Computed values

r²SCAN molecular dynamics gives one impact of a neutral 25 eV He atom on bare W(100) (incident along the normal, on a line that passes 1.45 Å from W at the top and 1.70 Å from W at the top, slab at 0 K, depths below the host's highest atom, negative above it) (remark: one trajectory, not a mean) a kinetic energy (KE) of the substrate atoms at a simulation time of 168.7 fs of 4.42 eV.